{"compound": "AlAg₄", "space_group": "#87", "method": "DFT (r2SCAN)", "PDOS(EF) of silver 4d orbitals per eV per atom of Ag": 0.047, "PDOS(EF) of aluminum 3p orbitals per eV per atom of Al": 0.51}
{"compound": "Fe₅V₃", "space_group": "#65", "method": "DFT (r2SCAN)", "PDOS(EF) of vanadium 3d orbitals per eV per atom of V": 0.65, "PDOS(EF) of iron 3d orbitals per eV per atom of Fe": 0.43}
{"compound": "IrRhGe₂", "space_group": "#11", "method": "DFT (r2SCAN)", "PDOS(EF) of rhodium 4d orbitals per eV per atom of Rh": 0.54, "PDOS(EF) of iridium 5d orbitals per eV per atom of Ir": 0.55, "PDOS(EF) of germanium 4s orbitals per eV per atom of Ge": 0.056, "PDOS(EF) of germanium 4p orbitals per eV per atom of Ge": 0.30}
{"compound": "Sn₂Zn₂Sr", "space_group": "#139", "method": "DFT (r2SCAN)", "PDOS(EF) of strontium 4d orbitals per eV per atom of Sr": 0.21, "PDOS(EF) of zinc 3d orbitals per eV per atom of Zn": 0.006, "PDOS(EF) of tin 5s orbitals per eV per atom of Sn": 0.056, "PDOS(EF) of tin 5p orbitals per eV per atom of Sn": 0.30}
{"compound": "Al₁₂IrSc₄", "space_group": "#229", "method": "DFT (r2SCAN)", "PDOS(EF) of scandium 3d orbitals per eV per atom of Sc": 0.51, "PDOS(EF) of iridium 5d orbitals per eV per atom of Ir": 0.19, "PDOS(EF) of aluminum 3p orbitals per eV per atom of Al": 0.17}
{"compound": "AlNi₁₄Nb", "space_group": "#123", "method": "DFT (r2SCAN)", "PDOS(EF) of niobium 4d orbitals per eV per atom of Nb": 0.39, "PDOS(EF) of nickel 3d orbitals per eV per atom of Ni": 1.07, "PDOS(EF) of aluminum 3p orbitals per eV per atom of Al": 0.19}
{"compound": "BaPdSi2", "space_group": "Cmcm", "method": "DFT (r2SCAN)", "PDOS(EF) of barium 5d orbitals per eV per atom of Ba": 0.53, "PDOS(EF) of palladium 4d orbitals per eV per atom of Pd": 0.33, "PDOS(EF) of silicon 3p orbitals per eV per atom of Si": 0.54}
{"compound": "Al₂Pd₄ZrY", "space_group": "#187", "method": "DFT (r2SCAN)", "PDOS(EF) of yttrium 4d orbitals per eV per atom of Y": 0.72, "PDOS(EF) of zirconium 4d orbitals per eV per atom of Zr": 1.09, "PDOS(EF) of palladium 4d orbitals per eV per atom of Pd": 0.16, "PDOS(EF) of aluminum 3p orbitals per eV per atom of Al": 0.83}